First-principles data

compound & symmetry & case & method & remark & result \\
\hline
hydrogen interstitial defect in amorphous In-Si-Zn oxide of metal composition In:Si:Zn = 3:1:2 & - & sample #4 (145 atoms), Fermi level at the CBM, relative to ½H$_{2}$ & HISS & a learned potential made the glass; the activation energy is too high, to judge by measurements on In-Ga-Zn oxides & E$_{f}$ + E$_{m}$ (lowest formation energy, long-range migration barrier), q = +1 0.45 eV \\
cubic BAs & F-43m & Cd on B's site & DFT-r2SCAN & - & Bader charge of the Cd atom in charge state 0 0.32 e; Bader charge of the Cd atom in charge state -1 0.29 e \\
oxygen vacancy (V_O) close to the interface between amorphous HfO$_{2}$ and amorphous SiO$_{2}$ (model 2) & - & 0.6 Å into the amorphous SiO2 from interface 1, total charge 0, reaction: the O vacancy + H2 → 2 H on its cations & r2SCAN+rVV10 + transition-state theory with a kT/h prefactor & one path at one site in one model; the bonds that change differ from those named; not checked against measurements & log10(k$_{f}$/s⁻¹) with zero-point energy correction at 125 °C -15.3; log10(k$_{f}$/s⁻¹) with zero-point energy correction at 400 °C -3.5; log10 of the ZPE-corrected reverse rate constant in s⁻¹ at 125 °C -18.5; log10 of the ZPE-corrected reverse rate constant in s⁻¹ at 400 °C -5.5 \\
SiO$_{2}$/4H-SiC (polar faces) & - & C atom (bonded to 4 Si at 1.86 to 1.90 Å; 3.2 Å from the defect's centre; 0.7 Å into the 4H-SiC from the interface at the C face (000-1) of 4H-SiC) at Si on C's site (charge 0; 0.4 Å into the 4H-SiC from the interface at the C face (000-1) of 4H-SiC) in a stack & HSE06 ΔSCF & atoms' shifts narrowly missed their lab check; one small model of the interface & C 1s core-level shift relative to the same atom in the defect-free structure -0.02 eV \\
[Ag(C$_{3}$H$_{4}$N$_{2}$)(H$_{2}$O)$_{3}$]⁺(aq) + C$_{3}$H$_{4}$N$_{2}$(aq) ⇌ [Ag(C$_{3}$H$_{4}$N$_{2}$)$_{2}$]⁺(aq) + 3 H$_{2}$O & - & ligand, in any protonation state: pyrazole & ωB97M-V/C-PCM//B3LYP-D4 with no outer waters & the same calculation in ωB97M-V/SMD missed its lab check & binding constant expressed as log10 K at 25 °C 4.2 \\
am-In$_{2}$O$_{3}$ & - & O atom (bonded to 3 In; 3.49 Å from the defect) at two interstitial H from a split H2 (charge 0; as one H on metal and a hydroxyl; the metals nearest to either H are In at 1.9 Å, In at 2.1 Å, In at 2.6 Å, In at 2.6 Å and In at 3.1 Å) & DFT-r2SCAN & not checked against measurements; a learned potential made the glass; includes a lasting rearrangement of the glass; with the core hole its sign may differ & initial-state chemical shift of the O 1s binding energy from its mean in the defect-free film -0.06 eV; ΔE$_{B}$(O 1s, initial state) with respect to the same site in the defect-free cell 0.04 eV \\
TiN & No. 225 & yttrium replacing titanium (YTi) & DFT-r2SCAN & not checked against measurements & Y impurity formation energy, referenced to bulk Y and bulk Ti 1.57 eV \\
zinc-blende GaAs & F-43m & Si on As's site next to interstitial Li, charge 0, C3v symmetry, local vibrational mode: the 2nd highest of 4, shared by the defect's Si and Li, 2-fold degenerate & RPBE at r2SCAN's lattice & - & harmonic frequency calculated in the 64-atom host supercell with one k-point 380 cm-1 \\
a single Ru adatom at an A step (with a square microfacet) of Pd(111) & - & - & r2SCAN+rVV10 & this method missed its lab check on metal adatoms; the adatom is metastable, as it's lower once it enters or rearranges the surface; the slab's magnetism may be an artefact & energy change on adsorbing a free atom at the step's foot (negative if bound) -5.322 eV \\
step cyclo[C(CH$_{3}$)(O)CHCHCHCH]* → (C5H4CH3)* + O* on Rh(100) & - & - & optB88-vdW//rev-vdW-DF2 & not checked against measurements & ΔE$_{rxn}$ (species adsorbed separately) -0.69 eV \\
AlN(0001), with three F for every four top Al atoms & - & C atom (bonded to 3 H and N; C-N 1.52 Å) of intact adsorbed SiMe3(NMe2), coverage 1.00 per nm² & r2SCAN+rVV10 & the slab has an unscreened polarization field; a bond of the surface opens & length of the shortest carbon–hydrogen bond 1.08 Å; C-H bond length (max) 1.09 Å; Δz above the uppermost heavy atom of the adsorbate-free surface 1.2 Å \\
bare Ni(111) substrate & - & ordered monolayer of the carboxylic acid C7HF5O2 (R-COOH → RCOO* + ½ H2, R = pentafluorophenyl), grafting density 2.75 molecules/nm², 1 per simulation cell & rev-vdW-DF2 & - & average number of molecule–surface bonds 2 per molecule; average O(molecule)–Ni(surface) bond distance 1.93 Å \\
wurtzite GaN & - & pair made of manganese replacing gallium and calcium replacing gallium (MnGa–CaGa), most stable geometry for each charge state & DFT-HSE06 & not checked against measurements & P$_{min}$ (q = +1, E$_{F}$ at VBM), lowest principal value of the elastic dipole tensor P$_{ij}$ (P > 0 for expansion) 7.4 eV; middle of the three eigenvalues of the elastic dipole P, charge state q = +1, Fermi level pinned at the VBM, P > 0 for expansion 12.4 eV; largest eigenvalue of the defect force-dipole tensor at charge +1, with the Fermi level at the valence band edge (positive when the defect expands the lattice) 14.6 eV \\
H-terminated Si(100)-(2×1) (one H per dimer atom) & - & one impact of a neutral 50 eV Ar atom, along the normal, straight-in line passing 0.35 Å from H (z = +1.4 Å) and 0.28 Å from Si (z = 0), z from the top, slab at 0 K & r2SCAN molecular dynamics & one trajectory, not a mean & final kinetic energy of the remaining atoms after 443 fs 6.09 eV; potential energy change at the end of the simulation (443 fs) 19.16 eV; cumulative energy removed by heat-bath damping at the end of the run (t = 443 fs) 19.65 eV \\
low-density non-crystalline InGaZnO$_{4}$ (mass density 5.53 g/cm³) & - & O atom (neighbours Ga at 1.81 Å (which has 4 O), Zn at 1.88 Å (4 O), Zn at 1.95 Å (4 O)), quenched structure 6, no defects, broadening of 1 eV, energy axis shifted so the ZnO peak matches experiment & LAK with a full core hole on r2SCAN geometries & such values missed their lab check; a learned potential made the glass & oxygen K-edge XAS onset (0.25 Mb cross-section threshold) 532.10 eV; O K-edge XAS centroid (528–548 eV) 538.45 eV; energy position E$_{max}$ of the only O K-edge XAS maximum 535.7 eV \\
pristine α-Al$_{2}$O$_{3}$(0001) & - & etch step CF4(g) → CF2 (on 1 O) + 2 F (each on 1 Al), with the surface's O-Al formed, and O-Al parted (CF4 breaking its C-F bond), A = 1.37 nm² per surface cell & r2SCAN+rVV10 & - & transition-state Bader charge of the reacting O atom -1.62 e; transition-state Bader charge of the reacting Al atom 2.59 e; transition-state Bader charge of the reacting C atom 2.62 e; transition-state Bader charge of the reacting F atom -0.85 e \\
reaction CoCp2* → Co(Cp)* + (Cp)* on Co/Si-terminated CoSi(100) precovered with 1.9 (Cp) per nm² & - & lateral cell area: 1.56 nm² & harmonic transition-state theory on RPBE//rev-vdW-DF2 & a lower path may have been missed; DFT didn't follow the whole path; may be too fast, as any rise to the separated fragments isn't counted & log₁₀ of the forward rate constant k$_{f}$ (s⁻¹) at 200 °C -13.8; log₁₀ of the forward rate constant k$_{f}$ (s⁻¹) at 300 °C -9.3; log₁₀ of the forward rate constant k$_{f}$ (s⁻¹) at 400 °C -6.1; log10(s$_{r}$) at 300 °C, with s$_{r}$ the reactive sticking coefficient without blocking by the layer -28.2 \\
SiH2CH3 adsorbed on Si-terminated MnP-type RhSi(011) (axes b < a < c) precovered with 8.8 CH3 per nm² & - & lateral cell area: 1.58 nm² & rev-vdW-DF2 & the layer rearranges into a lower form than its reference; the search may have missed a lower arrangement of the layer & net charge of the adsorbed species by Bader analysis 0.23 e; work function change upon adsorption, ΔΦ -0.12 eV; ω$_{max}$ of the adsorbate (harmonic) 3052 cm-1 \\
4H-SiC & - & pair made of magnesium replacing silicon and aluminum replacing silicon (MgSi–AlSi), 4H polytype, charge -1, spin 1, on the hexagonal site of Si and the quasi-cubic site of Si, about Cs symmetry, nucleus: C with 3 Si at 1.85 to 1.86 Å and 1 Al at 1.99 Å, 3.01 Å from the atom with the most spin & PBEsol on HSE06 geometries & - & carbon-13 contact hyperfine coupling 7.12 MHz; axial component b of the carbon-13 hyperfine tensor (A∥ = a + 2b) 3.93 MHz; ∫(ρ↑ − ρ↓) dV over the atom's Voronoi cell 0.079 electrons \\
CaMgSi$_{2}$O$_{6}$ in non-crystalline form & - & reaction Ca-O + H2 → Ca-H + H-O of one molecule with one Ca-O bond, at the bond giving the lowest saddle point located & PBE0-D3(BJ) on r2SCAN+rVV10 geometries & barely checked against measurements; a learned potential made the glass; probably about 0.2 eV too low, to judge by coupled cluster on molecules; the search is unsure in glasses with a metal; the attacked bond doesn't fully break & ΔE‡ relative to the molecule's lowest minimum beside the bond 0.83 eV \\
the gas-phase silylation PtCl2(CO)2 + Si2Cl6 → Pt(SiCl3)Cl(CO)2 + SiCl4 & - & - & PBE0-D3(BJ)//ωB97X-D3(BJ) & not checked against measurements & singlet TS enthalpy relative to isolated reactants (T = 298 K) 179.6 kJ/mol \\
the aqueous cleavage of the Ta-O bond of TaO(OH)2-OTaO(OH)2 (a cluster model of Ta2O5) by H3PO4 & - & 3 further explicit waters, etchant at 1 mol/L, a path on which the metal first binds the new group & ωB97M-V/SMD//B3LYP-D4 & this method missed its lab check; includes the metal's uptake of water; the metal may hold too few waters; forms with a further bridge, which can be much lower, were left out & free energy of intermediate 1 (bond not yet cleaved, new ligand other than water bound to the metal) at 25 °C with respect to the separated reactants -125.6 kJ/mol; ΔG(separated reactants → TS2) at 25 °C (H transfer) -91.8 kJ/mol \\
solid V(S2CNEt2)3 & - & molecular crystal, sp. gr. P21/c, Z(primitive) = 4 & r2SCAN-D4//rev-vdW-DF2 & the same calculation in rev-vdW-DF2 missed its lab check on differences between like compounds & energy of sublimation in the static-lattice approximation 183.4 kJ/mol; ΔH$_{sub}$(298 K) estimated as ΔE$_{static}$ − 2RT 178.4 kJ/mol; DFT-D4 dispersion term in the electronic sublimation energy 110.3 kJ/mol \\
Ca dopant at the coincident-lattice interphase boundary between Cu(111) and body-centred cubic Ta(110) & - & solute coverage 1 atom per 0.78 nm², 14:10 coincidence cell, 10.2° rotation, Ta strained 3.1% and -2.7% & RPBE & the same calculation in r2SCAN missed its lab check; an idealized interface, with no sites tried inside the Ta; the conductor would break within itself first & free-surface minus interface segregation energy per solute atom (Rice-Wang, negative = embrittling), with the solute on the Ta fracture surface -1.32 eV \\